Calculated properties

## C-type yttrium oxide, F_O-Al_Y pair, charge 0, C1 symmetry, atom: the defect's Al, with 4 O as neighbours
DFT-r2SCAN results
largest principal self-force constant with all other atoms frozen: 21.3 eV/Å²
second-largest eigenvalue of the single-atom Hessian (all other atoms frozen): 18.5 eV/Å²
on-site force constant along the softest direction (all other atoms fixed): 16.0 eV/Å²

## antimony telluride, recoil event initiated on the tellurium sublattice, tetradymite, CN = 3 (Sb), 140-atom cell, T = 0 K, r2SCAN+rVV10 cell parameters, knock-on direction ≈3° off [0001] and 53° off the line to a bonded neighbour, straight path missing the Te atom 3.8 Å ahead by 2.3 Å, E_PKA = 11.9 eV, single trajectory
r2SCAN molecular dynamics results
E_pot(t = 884.1 fs) − E_pot(perfect crystal): 5.33 eV
E_pot(t = 1319.1 fs) − E_pot(perfect crystal): 4.06 eV

## InAs (F-43m) with F on 3.12% of the As sites (5.6×10²⁰ cm⁻³), periodic array of neutral dopants, at the undoped r2SCAN+rVV10 lattice, site symmetry mm2, no spin-orbit coupling
DFT-r2SCAN results
remark: not checked against measurements
ΔE on doping of the lowest split VBM level: -0.105 eV
spectral weight in the lowest-energy level arising from valence band edge splitting: 57 %
shift caused by doping in the second lowest of the levels split from the top of the valence band: -0.031 eV
spectral weight in the next-to-lowest level arising from valence band edge splitting: 29 %

## alpha-cristobalite SiO2 (101) surface carrying 4.9 × 10¹⁴ single silanols/cm², band of the O-H stretch of weakly hydrogen-bonded OH bonded to Si (one mode per cell) at the reacting site after the step O-HfCl3* + H2Se → O-HfCl2(SeH)* + HCl (earlier: HfCl4 binds at O-H and loses Cl as HCl), slab model with a cell area of 1.6 nm²
r2SCAN+rVV10 results
remark: such values missed their lab check in r2SCAN+rVV10; the product may have lower forms
harmonic vibrational wavenumber ν̃: 3404 cm^-1
harmonic band position after H → D exchange: 2482 cm^-1

## HF2⁻-induced splitting of MoO2(OH)-OMoO2OH (MoO3 model cluster) at its Mo–O bond under aqueous conditions, 4 additional explicit water molecules, 1 M etchant, alternative to the lowest pathway found, incoming group binds to the metal first
PBE0-D3(BJ)/SMD//B3LYP-D4 results
remark: this method missed its lab check; the metal has fewer neighbors than in many solids, so may react far more easily than its film; the metal may hold too few waters; ωB97M-V's barriers on metals are below measured ones; forms with a further bridge, which can be much lower, were left out
ΔG‡(25 °C, largest rise from reactants or any earlier minimum): 30.5 kJ/mol

## otherwise H-covered Si(110), band of the antisymmetric C-H stretch of CH3 bonded to Ga (4 modes per cell) at the reacting site after the step Ga(CH3)3(g) → Ga(CH3)2* + CH3* (at two bonded surface atoms (bare Si and bare Si)), 1.3 nm² cell
r2SCAN+rVV10 results
remark: the product may have lower forms
mean bond length ⟨r⟩ of the stretching bonds: 1.093 Å
Cartesian spring constant between the bonded atoms along the internuclear axis: 30.4 eV/Å²

## the aqueous equilibrium [WO2(C2HO4)(C2O4)(H2O)]⁻ + C2H2O4 ⇌ [WO(C2HO4)(C2O4)2(H2O)]⁻ + H2O, ligand, in any protonation state: oxalate
PBE0-D3(BJ)/SMD//B3LYP-D4 with no outer waters results
remark: not checked against measurements, and ωB97M-V/SMD's mean absolute error on binding constants is 9.3 log units
log K at 25 °C: -4.3

## wurtzite gallium nitride (P6_3mc), point defect Ru_Ga, charge 0, spin 1/2, about Cs symmetry, nucleus: Ga with 4 N at 1.94 to 1.96 Å, 3.11 Å from the atom with the most spin, mean of 2 alike
r2SCAN on HSE06 geometries results
⁶⁹Ga quadrupolar coupling constant CQ: -4.40 MHz
local spin population from Voronoi analysis: 0.000 electrons

## arsenic vacancy with an added oxygen atom near the interface of Al2O3 deposited on cation-terminated In0.5Ga0.5As(001), 2.0 Å deep in In0.5Ga0.5As, from interface 1 at its cation-terminated top (001) face bordering Al2O3
HISS results
remark: one site in one model; includes a wider rearrangement of the stack; not checked against measurements
Eb(O) at constant q = +1 (vs. free O atom, Eb > 0 means bound): 5.67 eV
Eb(O) at constant q = 0 (vs. free O atom, Eb > 0 means bound): 5.30 eV
Eb(O) at constant q = -1 (vs. free O atom, Eb > 0 means bound): 5.21 eV
Eb vs. free O atom (EF = EV of In0.5Ga0.5As, positive when bound): 5.67 eV
oxygen binding energy referenced to the isolated atom (Fermi energy at the center of the In0.5Ga0.5As bandgap, positive if favorable): 5.67 eV
BE w.r.t. free O atom (positive = bound, EF at In0.5Ga0.5As CB edge): 5.65 eV

## extra O atom at an interstitial site near the amorphous HfO2/amorphous InGa3Zn2O8 interface, 2.5 Å into amorphous HfO2 from interface 1, bonded to 2 Hf + 1 O at charge +2 and to 3 Hf + 1 Zn at charge -2
DFT-HSE06 results
remark: one site in one model; a metastable level; the defect moves or rebonds away from this site; this method missed its lab check
E − EV of amorphous InGa3Zn2O8 for the vertical +1 → 0 transition: 2.65 eV
structural relaxation energy after vertical charging, q = +1 to q = 0: 1.55 eV
configuration coordinate displacement ΔQ for the +1/0 transition: 4.4 amu^½ Å

## rutile tin dioxide (P4_2/mnm), point defect Rh_Sn, net magnetization 1 μB (q = 0), 0 μB (q = -1)
DFT-r2SCAN results
remark: such values missed their lab check
relaxation energy in charge state 0, from the equilibrium geometry of charge state -1: 0.62 eV
Huang–Rhys factor for lattice relaxation after the charge-state change -1 → 0, evaluated in charge state 0: 9.6
effective harmonic phonon energy of the q = 0 potential energy curve in the 0/-1 configuration coordinate diagram: 55 meV
relaxation energy in charge state -1, from the equilibrium geometry of charge state 0: 0.62 eV
Huang–Rhys factor for lattice relaxation after the charge-state change 0 → -1, evaluated in charge state -1: 9.7
effective harmonic phonon energy of the q = -1 potential energy curve in the 0/-1 configuration coordinate diagram: 56 meV

## a single Rh adatom on bare Ge(100), with buckled dimers (p(2×2)), including any reaction with the surface
DFT-PBEsol results
remark: the same calculation in r2SCAN+rVV10 missed its lab check; an atom lies within the surface; it reacts with the surface, and a lower structure may well be missing
atomic binding energy to the surface, referenced to the atom in vacuum (positive if bound): 7.30 eV